* Y- and P-codoped o-Hf₀.₅Zr₀.₅O₂ (Pca2₁), Y at 6.25% and P at 6.25% of the cation sublattice, fully relaxed (zero stress), one Hf₁₄Zr₁₄Y₂P₂O₆₄ SQS realization, single ferroelectric domain, Voigt axes 1 ∥ long lattice vector and 3 ∥ P counted from fluorite: r2SCAN (remark: not checked against measurements) e31 piezoelectric coefficient -1.70 C m⁻², e32 piezoelectric coefficient -1.73 C m⁻², e15 piezoelectric coefficient -0.10 C m⁻², e24 piezoelectric coefficient 0.67 C m⁻²